orthorhombic ZrCoGa2 (space group Cmcm, no. 63), N(i)^×, 32-atom cell by r²SCAN+rVV10 -> density of states within about 0.4 eV of the Fermi level 0.494 states/eV per atom
tetragonal BaMg2AuSi (space group I4mm, no. 107) by PET-OMat-S (machine-learned potential) -> formation energy -0.48 eV/atom
monoclinic MgAu5Ag2 (space group C2/m, no. 12), Ag(Mg)^×, 32-atom cell, from the pure elements by r2SCAN meta-GGA -> formation energy 1.38 eV
trigonal SnSi3 (space group P3m1, no. 156), V(Sn)^× (site 2 of 2), 32-atom cell by r2SCAN meta-GGA (remark: doubtful: a label or description may not fit the structure that was computed) -> mean outward shift of the defect site's first shell of neighbours -0.827 Å, largest shift of a host atom 2.889 Å
monoclinic WTiSiGe3 (space group C2, no. 5) by PET-OMat-S (machine-learned potential) -> volume 15.2 Å³/atom
Zn2NBr (space group Pna21), (100) surface, 12.4 Å film by HSE06 hybrid DFT -> electron affinity 3.57 eV
monoclinic Hf2Zr2VSe10 (space group C2/m, no. 12), two-dimensional (2D) nanosheet, 2 layers by r2SCAN meta-GGA -> density of states within about 0.2 eV of the Fermi level 0.192 states/eV per atom, spin polarisation near the Fermi level 59.65 %, largest spin moment on one atom 1.353 μB
trigonal AlGeO3(10-10) slab (space group P-31m, no. 162), 16.8 Å film by HSE06 hybrid DFT -> ionization potential 7.48 eV